Calculated properties

crystal	system	theory	remark	thermodynamic threshold (T = 0 K) [eV]
the gas-phase dissociative electron attachment e⁻ + tBuCl → CH3CCl(CH2)CH3⁻ (as loosely held pieces) + H	parent molecule: tert-butyl chloride	ωB97M-V//ωB97X-D3(BJ)	not checked against measurements	1.21
the gas-phase dissociative electron attachment e⁻ + SnCl3(NMe2) → SnCl3⁻ + NMe2	-	r2SCAN-D4//ωB97X-D3(BJ)	not checked against measurements	-1.80
gas-phase dissociative ionization e⁻ + EtCOMe → CH3CHC(O)CH3 + H⁺ + 2 e⁻	parent molecule: 2-butanone	CCSD(T)//ωB97X-D3(BJ)	-	17.48
gas-phase dissociative ionization e⁻ + SnCl4(thf) → SnCl3(thf) + Cl⁺ + 2 e⁻	thf: tetrahydrofuran	B2GP-PLYP-D3(BJ)//ωB97X-D3(BJ)	not checked against measurements	16.28
the gas-phase ion-pair formation e⁻ + MgEtCl → MgEt⁺ + Cl⁻ + e⁻	-	r2SCAN-D4//ωB97X-D3(BJ)	not checked against measurements	7.77
gas-phase dissociative attachment of an electron to [InH3]2 (ionic fragment: InH3⁻, neutral fragment: InH3)	-	ωB97M-V//ωB97X-D3(BJ)	not checked against measurements	0.38
gas-phase dissociative ionization e⁻ + SnEt4 → SnEt3 + C2H5⁺ + 2 e⁻	-	B2GP-PLYP-D3(BJ)//ωB97X-D3(BJ)	not checked against measurements	10.82
the gas-phase dissociative ionization e⁻ + Ir(hfac)(CO)2 → Ir(CO)2⁺ + hfac + 2 e⁻	hfac: hexafluoroacetylacetonato	PBE0-D3(BJ)//ωB97X-D3(BJ)	not checked against measurements; a ground state's spin is unsure	13.15
gas-phase dissociative ionization e⁻ + ZrCp(NMe2)2 → ZrCp(NMe2)⁺ (rearranged) + NMe2 + 2 e⁻	-	B2GP-PLYP-D3(BJ)//ωB97X-D3(BJ)	not checked against measurements	9.11
electron-induced heterolysis of gas-phase Fe(C6H6) into the Fe anion and the C6H6 cation	-	ωB97M-V//ωB97X-D3(BJ)	not checked against measurements; unsure, as CCSD(T) disagrees; spin-contaminated	9.26
the gas-phase dissociative electron attachment e⁻ + Mo(CF3)F5 → MoF5 + CF3⁻	-	B2GP-PLYP-D3(BJ)//ωB97X-D3(BJ)	not checked against measurements	-0.75
gas-phase reaction e + FeOBr2 → FeBr2 + O⁺ + 2e	-	CCSD(T)//ωB97X-D3(BJ)	not checked against measurements; a large triples correction	16.01
the gas-phase dissociative ionization e⁻ + Sn(NMe2) → Sn⁺ + NMe2 + 2 e⁻	-	ωB97M-V//ωB97X-D3(BJ)	not checked against measurements	9.51
gas-phase dissociative ionization e⁻ + Cu(acac)(NH3) → Cu(acac) + NH3⁺ + 2 e⁻	acac: acetylacetonato	r2SCAN-D4//ωB97X-D3(BJ)	not checked against measurements	11.25
gas-phase dissociative electron attachment e⁻ + Rh(hfac) → Rh + hfac⁻	hfac: hexafluoroacetylacetonato	r2SCAN-D4//ωB97X-D3(BJ)	not checked against measurements; a ground state's spin is unsure; an atom's spin-orbit lowering may be too small	-0.25
polar dissociation of an isolated GaHF molecule to GaF⁺ and H⁻ by electron impact	-	CCSD(T)//ωB97X-D3(BJ)	not checked against measurements	10.71
dissociative ionization of gas-phase GeH3I by electron impact to give GeH3⁺ + I + 2e⁻	-	PBE0-D3(BJ)//ωB97X-D3(BJ)	not checked against measurements	10.87
gas-phase ion-pair formation e⁻ + MoCpH(CO) → MoH(CO)⁺ + Cp⁻ + e⁻	-	B2GP-PLYP-D3(BJ)//ωB97X-D3(BJ)	not checked against measurements	9.62
the gas-phase dissociative electron attachment e⁻ + GaCl2(OH2) → GaCl2⁻ + H2O	-	ωB97M-V//ωB97X-D3(BJ)	not checked against measurements	-2.52
NO⁻ + W(CO) fragmentation channel in DEA to gaseous W(CO)(NO)	-	r2SCAN-D4//ωB97X-D3(BJ)	not checked against measurements; a ground state's spin is unsure	3.53
gas-phase reaction e + As2H4 → AsH2AsH + H⁺ + 2e	parent molecule: diarsane	r2SCAN-D4//ωB97X-D3(BJ)	-	16.58
gas-phase ion-pair formation e⁻ + Fe(C4H6)(CO)3 → Fe(CO)3⁻ + 1,3-C4H6⁺ + e⁻	ligand: butadiene	r2SCAN-D4//ωB97X-D3(BJ)	not checked against measurements; the double hybrid and the other functionals disagree; a ground state's spin is unsure	9.36
the gas-phase ion-pair formation e⁻ + Sr(allyl)2 → Sr(allyl)⁺ + allyl⁻ + e⁻	-	CCSD(T)//ωB97X-D3(BJ)	not checked against measurements	6.93
the gas-phase dissociative ionization e⁻ + TiCl4(CO) → TiCl4⁺ + CO + 2 e⁻	-	PBE0-D3(BJ)//ωB97X-D3(BJ)	not checked against measurements	11.19